[a study of an altermagnet's splitting in HSE06 (with r2SCAN+U's k-mesh correction)] Fe2O(PO4) (C2/c) (remark: from a coarse k-mesh): mean altermagnetic splitting in HSE06 = 0.304 eV
[HSE06] BiRuO3(OH)2 (Cc): mean altermagnetic splitting in HSE06 = 0.134 eV
[a study of an altermagnet's splitting in HSE06 (with r2SCAN's k-mesh correction)] AlOsO4 (I41md) (remark: from a coarse k-mesh): mean altermagnetic splitting in HSE06 = 0.217 eV
[a test of r2SCAN+U+rVV10's magnetic order (no splitting calculated)] VI3 (P63/mcm) (remark: not an altermagnet): mean altermagnetic splitting in HSE06 = 0.000 eV
[a test of r2SCAN's magnetic order (no splitting calculated)] diiron triselenide (Fe2Se3) (P-3m1): mean altermagnetic splitting in HSE06 = 0.000 eV
[a test of r2SCAN+U's magnetic order (no splitting calculated)] rubidium iron tetrafluoride (RbFeF4) (Pmmn): mean altermagnetic splitting in HSE06 = 0.000 eV
[HSE06] MnScVO5 (C2/c): mean altermagnetic splitting in HSE06 = 0.114 eV
[a test of r2SCAN's magnetic order (no splitting calculated)] Mn2O(AsO4) (C2/c): mean altermagnetic splitting in HSE06 = 0.000 eV
[HSE06] MnV2O5 (C2/c): mean altermagnetic splitting in HSE06 = 0.067 eV
[HSE06] SrCuCoF7 (C2/c): mean altermagnetic splitting in HSE06 = 0.088 eV
[HSE06] Ba2Ni2PdO5 (I-4m2): mean altermagnetic splitting in HSE06 = 0.051 eV
[HSE06] TiRuO4 (I41/a): mean altermagnetic splitting in HSE06 = 0.119 eV
[HSE06] Fe5V4O15 (C2/c): mean altermagnetic splitting in HSE06 = 0.125 eV
[HSE06] LaCuO3 (R-3c): mean altermagnetic splitting in HSE06 = 0.037 eV
[a study of an altermagnet's splitting in HSE06 (with r2SCAN+U's k-mesh correction)] BiCrO3 (Ima2) (remark: from a coarse k-mesh): mean altermagnetic splitting in HSE06 = 0.050 eV
[a test of r2SCAN+rVV10's magnetic order (no splitting calculated)] patronite vanadium tetrasulphide (C2/c) (remark: not an altermagnet): mean altermagnetic splitting in HSE06 = 0.000 eV